Simulation summary

NiRhAsO6 in P-31c by r2SCAN+U -> volume dependence of the magnetic moment, ∂ln m/∂ln V 0.43, bulk modulus 152 GPa
TaCo5 in Cmmm by r2SCAN -> volume dependence of the magnetic moment, ∂ln m/∂ln V 0.77, bulk modulus 228 GPa
CoGa2Mn3V2 in R3m, No. 160 by r2SCAN -> volume dependence of the magnetic moment, ∂ln m/∂ln V 1.22, bulk modulus 110 GPa
Hf6MnSn2 in P-62m, No. 189 by r2SCAN -> volume dependence of the magnetic moment, ∂ln m/∂ln V 2.33, bulk modulus 105 GPa
HfMnNb in Imma, No. 74 by r2SCAN -> volume dependence of the magnetic moment, ∂ln m/∂ln V 1.75, bulk modulus 121 GPa
AgCoCuLa2 in P21/m, No. 11 by r2SCAN -> volume dependence of the magnetic moment, ∂ln m/∂ln V 0.84, bulk modulus 51.6 GPa
Au3Cr in Pm-3m, No. 221 by r2SCAN -> volume dependence of the magnetic moment, ∂ln m/∂ln V 0.05, bulk modulus 138 GPa
Ba2NiO5Pd in Cmc21, No. 36 by r2SCAN+U -> volume dependence of the magnetic moment, ∂ln m/∂ln V 0.18, bulk modulus 80.7 GPa
GaCrSnO6 in P42nm by r2SCAN+U -> volume dependence of the magnetic moment, ∂ln m/∂ln V 2.68, bulk modulus 218 GPa
NiPd3 in Pnnm, No. 58 by r2SCAN -> volume dependence of the magnetic moment, ∂ln m/∂ln V 0.08, bulk modulus 178 GPa
Al2As4Eu3 in C2/c, No. 15 by r2SCAN+rVV10 -> volume dependence of the magnetic moment, ∂ln m/∂ln V 0.00, bulk modulus 52.6 GPa
O4SnV in I41md, No. 109 by r2SCAN+U -> volume dependence of the magnetic moment, ∂ln m/∂ln V 0.69, bulk modulus 223 GPa